Within GGA-PBEsol, Eu substituting for La in La2O2Se in P-3m1 (1 in 12) is found to have a lattice constant a of 4.033 Å, a lattice constant c of 7.099 Å, a mean distance from the doped site to its 4 nearest neighbours of 2.373 Å and a change in volume per atom of -0.645 %.

A Ta-on-Mo substitution (Ta_Mo) in MnMoO₄ in P2/c (1 out of 4) was studied in LDA (remark: not the ground state), where its lattice constant a equals 4.442 Å, its lattice constant b equals 5.416 Å, its lattice constant c equals 4.799 Å, its mean distance from the doped site to its 6 nearest neighbours equals 1.975 Å and its change in volume per atom equals 1.011 %.